Calculated properties

Q: What does PET-OMAD-S (machine-learned potential) give for Ta4ReMo2Ir [Pmmm] (remark: doubtful: the cell and its end members may not have kept one structure)?
A: The mixing energy relative to Ta4Mo3Ir and Ta4Re3Ir in the Pmmm structure is -32.25 meV atom⁻¹.